## tetragonal zinc silicate (101) surface (I-42m, #121), thickness t = 12.1 Å
HSE12 results
calculated band gap Eg: 5.14 eV
measured: bulk Zn2SiO4 (willemite, R-3): band gap = 5.4 eV

## hexagonal Nb2WMoSe8 (P-6m2, #187), neutral W-on-Se antisite (WSe) (site 3 of 4), cell size N_atoms = 36
r2SCAN+D3(BJ) results
average nearest-neighbor outward relaxation at the defect site: -0.085 Å
largest atomic shift in the host crystal: 0.106 Å